Calculated properties

compound  symmetry  functional  shear modulus [GPa]  Young's modulus [GPa]
SmNiIn  P-62m  DFT-r2SCAN  31  83
Mg3ZnO4  P-43m  DFT-r2SCAN  48  129
ordered RhIn₀.₅Ga₀.₅  P4/mmm  DFT-r2SCAN  75  198
RbCu₃O₂  P3̄m1  DFT-r2SCAN  9  24
Dy₂Fe₁₄Al₃  R3m  DFT-r2SCAN  62  158
GdTl  P4/mmm  DFT-r2SCAN  23  61
HfNb₂C₃  P3̄m1  DFT-r2SCAN  212  511
In₃₁NbTe₁₆Se₃₂  Cm  r²SCAN+rVV10  11  28
Sc2Rh5P2  P4/mmm  DFT-r2SCAN  92  237
CaSn₄Te₅  R3̄m  r²SCAN+rVV10  29  72
ordered Hf₁.₅Zr₀.₅C  R3̄m  DFT-r2SCAN  67  172
Cs₂SmF₅  Pnma  DFT-r2SCAN  16  41